{"compound": "ordered WS1.5Se0.5", "system": "nanosheet, uniaxial strain ε_xx = +3%, x ∥ shortest lattice vector", "method": "DFT (PBE)", "remark": "doubtful", "ionization potential [eV]": 5.34}
{"compound": "Sr2LaTaAs4", "space_group": "C2/m", "method": "LAK", "density of states within about 0.2 eV of the Fermi level [states/eV per atom]": 0.129}
{"compound": "trigonal Ge2As2Te5", "space_group": "P-3m1, no. 164", "system": "uniaxial [11-20] strain of +0.75%", "method": "rev-vdW-DF2", "lattice constant a [Å]": 4.153, "lattice constant c [Å]": 16.62, "density [g/cm³]": 6.212, "mean distance to the nearest neighbour [Å]": 2.915, "shortest distance from As to its first shell of neighbours [Å]": 2.855, "longest distance from As to its first shell of neighbours [Å]": 3.033, "experiment": "unstrained Ge2As2Te5 (trigonal, P-3m1): a = 4.084, c = 17.01 Å, density = 6.3 g/cm³ (X-ray density)"}
{"compound": "tetragonal Ca4AsI5", "space_group": "I4/mmm, no. 139", "method": "PBE+D3(BJ)", "formation energy [eV per atom]": -1.69}
{"compound": "orthorhombic Cd7SSe6", "space_group": "Imm2, no. 44", "method": "DFT (PBEsol)", "calculated band gap [eV]": 0.51}
{"compound": "CdCl2 (cadmium chloride)", "system": "nanosheet", "method": "r2SCAN meta-GGA", "formation energy [eV per atom]": -1.33}
{"compound": "trigonal MgZn5O6", "space_group": "P3m1, no. 156", "method": "rigid-ion Morse (force field)", "shear modulus (Hill average) [GPa]": 37.59, "Young's modulus (Hill average) [GPa]": 103.8, "elastic constant C11 [GPa]": 205.4, "elastic constant C12 [GPa]": 135.2, "elastic constant C13 [GPa]": 117.1, "elastic constant C33 [GPa]": 168.0}
{"compound": "HfTi7Si8", "space_group": "Pmmm", "method": "LAK", "density of states within about 0.4 eV of the Fermi level [states/eV per atom]": 0.509}
{"compound": "δ-lithium aluminate", "method": "HSE06@PBE", "calculated band gap [eV]": 7.98}
{"compound": "trigonal HfSnS2Se2", "space_group": "P3m1, no. 156", "method": "HSE06@PBE", "calculated smallest direct gap [eV]": 1.646}
{"compound": "Fe2CoPd5", "space_group": "P4/mmm", "method": "DFT (PBE)", "net magnetic moment [μB per atom]": 1.22}
{"compound": "cubic KSb2", "space_group": "Fd-3m, no. 227", "system": "at the lattice parameters of KBi2", "method": "DFT (PBEsol)", "bulk modulus [GPa]": 22}